Task: estimate the RPBE on rescaled r²SCAN geometries result for the Mo-O pair (Mo on Cu's site and interstitial O) in Cu [Fm-3m] (108-site supercell, 1.91 Å apart, sharing 4 host neighbours, O beside 5 Cu) (remark: not checked against measurements).
Answer: binding energy E_b (positive values indicate an attractive interaction) 0.728 eV